Simulation summary

Formula; Space group; Functional; Birefringence δ; Refr. index
HgTl2SiSe4; I-42m, #121; r2SCAN, of the electrons alone; 0.191; 2.940